Calculated properties

vacant N site near the interface of SiO2 on Si3N4, 5.0 Å into the amorphous Si3N4 from interface 2, at a site bonded to 3 Si by DFT-HSE06 (remark: one site in one model) => integrated spin density in charge state -2 1 Bohr magnetons, minimum silicon–silicon separation across the vacancy in the -2 charge state 2.37 angstrom, maximum on-site spin moment from Hirshfeld partitioning, on Si, charge state -2 0.21 Bohr magnetons
gaseous Ti(NEtMe)2, name: bis(ethylmethylamido)titanium by ωB97X-D3(BJ) => r(Ti-N) (center to ligand) 1.910 angstrom, angle between two Ti–N bonds 132 °
gas-phase reaction Ti(OMe)3(OEt) → TiH(OMe)3 + MeCHO by CCSD(T)//PBE0-D3(BJ) (remark: not checked against measurements) => ΔH_298K for the reaction 212.0 kJ/mol
methylated a-SiO2 representing SiOCH, with surface densities of 2.8 nm⁻² for Si-CH3 and 1.4 nm⁻² for OH, reaction Ru(tmm)(CO)3 → Ru(tmm)(CO)2* + CO (Ru(tmm)(CO)3 = tricarbonyl(trimethylenemethane)ruthenium) at a full inhibitor layer of butyltrihydroxysilane (bound by Si(nBu)(OH)3 → SiC4H11O3* + H*; 2.8 per nm²), less one molecule per cell,, 1.45 nm² cell by HSE06-D3(BJ)//r2SCAN+rVV10 (remark: not checked against measurements; from a constrained structure, not a true saddle; one patch of a glass that a learned potential made; the slab may have a lower form) => apparent activation energy relative to the separated reactants 1.35 eV, activation energy from the adsorbed state 2.16 eV, change in transition-state energy on inhibition, inhibited minus uninhibited, most favourable site on each surface 0.19 eV
gaseous SiMe(OH), name: hydroxo(methyl)silicon by CCSD(T)//ωB97X-D3(BJ) (remark: not checked against measurements; more diffuse functions might bind the anion more; the ion is at best metastable) => EA_ad 0.03 eV, E(neutral) − E(anion) at the anion's equilibrium geometry 0.13 eV
elementary step CH3CHCH2* + * → CH3CHCH* + H* on Ru(0001) by harmonic transition-state theory on rev-vdW-DF2 (remark: this method missed its lab check on barriers) => log10 of the forward rate constant in s⁻¹ at 200 °C 11.6, log10 of the forward rate constant in s⁻¹ at 300 °C 11.9, log10 of the forward rate constant in s⁻¹ at 400 °C 12.1, log₁₀(k_−1/s⁻¹), reverse step, per site with θ = 1 for each reacting adsorbate, T = 300 °C 7.7, common logarithm of the reaction probability per molecule striking the surface from the gas at 300 °C 0.0
removal of one hydrogen atom from an isolated BHI molecule to leave BI by PBE0-D3(BJ)//ωB97X-D3(BJ) (remark: not checked against measurements) => bond dissociation energy at 0 K 3.07 eV
MoCl5 adsorbed on Mo(110) precovered with 5.3 Cl per nm², 1.12 nm² cell by r2SCAN+rVV10//rev-vdW-DF2 (remark: the same calculation in rev-vdW-DF2 missed its lab check on clean surfaces; the layer rearranges into a higher form than its reference, and a lower one may exist; it may split as it lands; an adsorbed state may be short-lived) => shift in adsorption energy vs. the clean surface (positive if weaker) 1.83 eV